Simulation summary

We ran MS1 on RbNaBe$_2$P$_2$ (No. 99) (remark: doubtful) and found that its hole effective mass m$_h$* harmonically averaged over directions is 0.472 m_e.

We ran mBJ on ScAuO$_2$ (No. 166) and found that its hole effective mass m$_h$* harmonically averaged over directions is 0.504 m_e.

When BaSrH$_3$Br (No. 12) is calculated with optPBE-vdW, the hole effective mass m$_h$* harmonically averaged over directions is 0.409 m_e and the excess enthalpy over a mechanical mixture of P-3m1 Ba$_2$H$_3$Br and P-3m1 Sr$_2$H$_3$Br is 6.483 meV atom⁻¹.

When BaSrAlTaO$_6$ (No. 216) is calculated with LDA, the hole effective mass m$_h$* harmonically averaged over directions is 1.124 m_e and the max. Γ phonon freq. (computed cell) is 835.0 1/cm.

We ran PBEsol on Cs$_2$KNaOAt$_2$ (No. 71) (remark: doubtful) and found that its hole effective mass m$_h$* harmonically averaged over directions is 2.098 m_e.

When K3SbTe4 (I-43m) is calculated with mBJ, the hole effective mass m$_h$* harmonically averaged over directions is 1.085 m_e.

We ran r2SCAN+D4 on Rb$_4$K$_2$Au$_4$BrCl (No. 44) and found that its hole effective mass m$_h$* harmonically averaged over directions is 0.312 m_e.

We ran GLLB-SC on Mg$_2$Hg$_2$S$_3$Se (No. 156) and found that its hole effective mass m$_h$* harmonically averaged over directions is 0.356 m_e.

When Li$_4$NCl (No. 166) (ε$_{biax}$ = -1% in the (0001) plane) is calculated with PBEsol (remark: doubtful), the hole effective mass m$_h$* harmonically averaged over directions is 0.974 m_e.

We ran PBEsol+D3(BJ) on MgCuP (F-43m) and found that its hole effective mass m$_h$* harmonically averaged over directions is 0.239 m_e, its polycrystalline shear modulus in the Voigt-Reuss-Hill approximation is 47.12 GPa, its VRH Young's modulus is 121.8 GPa, its elastic stiffness c11 is 155.7 GPa and its elastic stiffness c12 is 69.12 GPa.

When RbCs4F5 (C2/m) is calculated with r²SCAN (remark: doubtful), the hole effective mass m$_h$* harmonically averaged over directions is 2.398 m_e.

We ran r2SCAN+rVV10 on ZnPb$_2$I$_6$ (No. 12) and found that its hole effective mass m$_h$* harmonically averaged over directions is 0.805 m_e.

When Y$_2$ScCu$_2$AgO$_6$ (No. 5) is calculated with PBEsol (remark: doubtful), the hole effective mass m$_h$* harmonically averaged over directions is 3.370 m_e.

When CsInCl$_2$ (No. 15) is calculated with r²SCAN, the hole effective mass m$_h$* harmonically averaged over directions is 1.189 m_e.

We ran mTASK on AcScSO6 (P312) and found that its hole effective mass m$_h$* harmonically averaged over directions is 1.153 m_e.

When Zn$_2$Sc$_3$InO$_8$ (No. 166) is calculated with PBEsol (remark: doubtful), the hole effective mass m$_h$* harmonically averaged over directions is 1.625 m_e.

We ran TASK on MgAg$_2$ZrSe$_4$ (No. 121) (remark: doubtful) and found that its hole effective mass m$_h$* harmonically averaged over directions is 2.011 m_e.

We ran PBEsol on Ba4Sn2SeS7 (P1) (remark: doubtful) and found that its hole effective mass m$_h$* harmonically averaged over directions is 0.555 m_e.

When TiRuAl2 (F-43m) is calculated with r²SCAN, the hole effective mass m$_h$* harmonically averaged over directions is 0.593 m_e, the polycrystalline shear modulus in the Voigt-Reuss-Hill approximation is 62.84 GPa, the VRH Young's modulus is 168.4 GPa, the elastic stiffness c11 is 203.1 GPa and the elastic stiffness c12 is 161.0 GPa.

When Cs$_2$TaOI$_4$Br (No. 107) is calculated with r²SCAN (remark: doubtful), the hole effective mass m$_h$* harmonically averaged over directions is 0.807 m_e.

We ran r2SCAN+D3(BJ) on CsNaCdS$_2$ (No. 119) and found that its hole effective mass m$_h$* harmonically averaged over directions is 0.850 m_e.

When AuLiCuPSe$_4$ (No. 82) is calculated with PBEsol+D4, the hole effective mass m$_h$* harmonically averaged over directions is 0.236 m_e and the max. Γ phonon freq. (computed cell) is 400.5 1/cm.

When Ca2SCl2 (P-3m1) is calculated with optB88-vdW, the hole effective mass m$_h$* harmonically averaged over directions is 0.969 m_e, the polycrystalline shear modulus in the Voigt-Reuss-Hill approximation is 17.62 GPa, the VRH Young's modulus is 44.39 GPa, the elastic stiffness c11 is 70.52 GPa and the elastic stiffness c12 is 21.26 GPa.

When CdZn$_2$Te$_3$ (No. 9) is calculated with LDA, the hole effective mass m$_h$* harmonically averaged over directions is 0.143 m_e.

When SnPb$_3$O$_6$ (No. 146) is calculated with PBEsol, the hole effective mass m$_h$* harmonically averaged over directions is 1.147 m_e, the polycrystalline shear modulus in the Voigt-Reuss-Hill approximation is 15.09 GPa, the VRH Young's modulus is 38.47 GPa, the max. Γ phonon freq. (computed cell) is 527.2 1/cm, the isotropic Poisson ratio (VRH) is 0.275 and the aggregate compressional wave velocity V$_P$ is 2.506 km s⁻¹.

We ran PBEsol on Al$_3$AsSb$_2$ (No. 25) and found that its hole effective mass m$_h$* harmonically averaged over directions is 0.297 m_e, its polycrystalline shear modulus in the Voigt-Reuss-Hill approximation is 31.85 GPa, its VRH Young's modulus is 80.93 GPa, its isotropic Poisson ratio (VRH) is 0.271 and its empirical Vickers hardness estimate is 4.809 GPa.

When ordered Sr$_{0.25}$Ba$_{0.75}$S (No. 123) is calculated with PBEsol, the hole effective mass m$_h$* harmonically averaged over directions is 0.546 m_e, the polycrystalline shear modulus in the Voigt-Reuss-Hill approximation is 27.40 GPa, the VRH Young's modulus is 69.05 GPa, the elastic stiffness c11 is 82.39 GPa and the elastic stiffness c12 is 43.56 GPa.

We ran SOGGA on Mg$_2$Hg$_4$Se$_3$S$_3$ (No. 1) (remark: doubtful: the gap is so narrow that the bands may be inverted) and found that its hole effective mass m$_h$* harmonically averaged over directions is 0.113 m_e.

We ran HSE06 on SnSi2Ge2 (Cm) and found that its hole effective mass m$_h$* harmonically averaged over directions is 0.135 m_e and its excess enthalpy over a mechanical mixture of C2/m SnSi$_4$ and C2/m SnGe$_4$ is 12.68 meV atom⁻¹.

When LiTiNO (No. 187) is calculated with TASK, the hole effective mass m$_h$* harmonically averaged over directions is 1.159 m_e.

We ran LDA on Na2TlInCl4 (P2/m) and found that its hole effective mass m$_h$* harmonically averaged over directions is 0.965 m_e.

We ran LDA on TiTeHI (No. 160) and found that its hole effective mass m$_h$* harmonically averaged over directions is 0.897 m_e, its polycrystalline shear modulus in the Voigt-Reuss-Hill approximation is 25.18 GPa, its VRH Young's modulus is 62.86 GPa, its elastic stiffness c11 is 141.2 GPa and its elastic stiffness c12 is 40.07 GPa.